First-principles data

* rhombohedral Mg₃Zr₈N₁₁ in R-3m: DFT-r2SCAN ρ(300 K) 56.1 μΩ-cm